According to DFT-r2SCAN, Y2Ni2Ga3 [C2/m] has a volume per atom of 17.5 Å^3/atom.